Calculated properties

r2SCAN+rVV10 gives GeBi3SbTe7 in P3m1 a computed widest gap near the Fermi level of 0.473 eV and a computed gap between filled and empty levels of 0.473 eV.